DFT results

copper in place of an molybdenum atom in amorphous MoN, site-averaged
functional: PBEsol on r²SCAN geometries
remark: not checked against measurements; a learned potential made the glass
substitutional defect formation energy (bulk Cu and bulk Mo reservoirs): 1.92 eV

a-InGaZnO (In:Ga:Zn = 3:2:1), In atom (bonded to 5 O; 3.16 Å from the defect) at interstitial H (charge +1; as a hydroxyl; nearest metals Ga at 2.4 Å, In at 2.6 Å, Zn at 2.6 Å, Ga at 2.8 Å and In at 3.1 Å)
functional: LAK on r²SCAN geometries
remark: such values missed their lab check, which had only other elements; a learned potential made the glass
¹¹⁵In NMR quadrupolar coupling parameter C_Q: 118 MHz

ligand redistribution TaI5(g) + Al(C2H5)3(g) → Ta(C2H5)I4(g) + Al(C2H5)2I(g)
functional: transition-state theory with Eckart tunneling on PBE0-D3(BJ)//ωB97X-D3(BJ)
remark: not checked against measurements; overstated, as the saddle lies below the reactants
log10(k_∞/cm³ molecule⁻¹ s⁻¹) at 100 °C: -11.2
log10(k_∞/cm³ molecule⁻¹ s⁻¹) at 200 °C: -12.3
log10(k_∞/cm³ molecule⁻¹ s⁻¹) at 300 °C: -13.0
log10(k_∞/cm³ molecule⁻¹ s⁻¹) at 400 °C: -13.5

reaction Pt(MeCp)(CH3)2* → Pt(MeCp)(CH3)* + CH3* on Si-terminated PtSi(011) (axes b < a < c)
functional: rev-vdW-DF2
remark: this method missed its lab check; the barrier may be far too high, as the path may not begin at the reactant's lowest pose
intrinsic activation energy of the surface step, from the adsorbed reactant: 0.80 eV

amorphous indium zinc oxide with an atomic In:Zn ratio of 1:3, Zn atom (bonded to 4 O; 3.96 Å from the defect) at an O vacancy (charge +2; the missing O was bonded to 3 In and 1 Zn; nearest metals Zn at 1.7 Å, In at 2.6 Å, In at 2.7 Å, In at 2.8 Å and Zn at 3.2 Å)
functional: HSE06 on r²SCAN geometries
remark: such values missed their lab check; a learned potential made the glass; includes a lasting rearrangement of the glass
electric quadrupole interaction constant C_Q(⁶⁷Zn): 25.4 MHz

amorphous gallium zinc oxide with an atomic Ga:Zn ratio of 5:1, O atom (neighbours Ga at 1.83 Å (which has 4 O), Ga at 1.87 Å (4 O), Zn at 2.01 Å (4 O); H at 2.13 Å; 2.13 Å from the defect) at interstitial H (charge 0; as H on metal; nearest metals Zn at 1.9 Å, Ga at 1.9 Å, Ga at 2.2 Å, Ga at 2.9 Å and Zn at 2.9 Å)
functional: LAK on r²SCAN geometries
remark: a learned potential made the glass; this form is never the stable one in HSE06
¹⁷O isotropic hyperfine coupling constant: -49.4 MHz
¹⁷O hyperfine principal value (smallest in magnitude): -29.3 MHz
¹⁷O hyperfine principal value (intermediate in magnitude): -29.5 MHz
largest-magnitude principal component of the oxygen-17 hyperfine interaction: -89.4 MHz

pair of neutral Al and Cr atoms in vacuum, lowest state identified, atoms colliding head-on, vs. initial relative kinetic energy
functional: scalar-relativistic PBE0
remark: not checked against measurements
closest-approach distance at 1000 eV: 0.4325 angstrom
closest-approach distance at 3000 eV: 0.2831 angstrom

zinc-blende AlP (space group F-43m, no. 216), H-on-P substitution, q = 0, H displaced into an interstitial–vacancy-like geometry, n_def = 1 × 10²⁰ cm⁻³
functional: HSE06 (partly with r²SCAN force constants) + T-matrix and Boltzmann transport
remark: the same calculation in r2SCAN missed its lab check
suppression of the phonon thermal conductivity at 300 K: 62 %
additional thermal resistivity at 300 K: 15 m K/kW

fluorine-doped silicate glass (SiOF) with 7 at% F (Si36F8O68 supercell), reaction Si-F + HCl → Si-Cl + HF of one molecule with one Si-F bond, one representative site, reacting bond 1.58 Å, attacked Si coordinated by F (1.58 Å) and 3 O (1.60, 1.60, 1.63 Å), leaving F by 1 Si
functional: r²SCAN+rVV10
remark: this method missed its lab check on reaction energies; the glass is a bond-switching model
reaction energy (relative to the gas-phase molecule and pristine glass, by-product in the gas phase, negative if exothermic): 0.60 eV

[Co(C2H6O7P2)(H2O)4] in aqueous solution, octahedral, quartet, ligand bound by 2 phosphoryl O, protonated at alcohol O and phosphoryl O ×2; ligand, in any protonation state: 1-hydroxyethane-1,1-diphosphonate
functional: B3LYP-D4/C-PCM with no outer waters
O-H bond distance (most positive H): 0.973 angstrom
ZPE: 543.1 kJ/mol
CN_Co: 6

the gas-phase reaction WCl5 + Si(OH)(NH2)3 → W(OSi(NH2)3)Cl4 + HCl, second reactant: a molecular model of a silanol on nitride; surface modeled: silicon nitride
functional: r²SCAN-D4//ωB97X-D3(BJ)
remark: not checked against measurements; strong spin-orbit coupling is left out
ΔH_r(T = 298 K): -59.0 kJ/mol

amorphous In-Ga-Zn oxide (In:Ga:Zn = 3:1:2), O atom (bonded to 1 In and 3 Zn at 1.99 to 2.11 Å), defect-free, quenched sample 4
functional: r²SCAN with semicore states
remark: such values missed their lab check; a learned potential made the glass
¹⁷O quadrupolar coupling constant C_Q: -2.61 MHz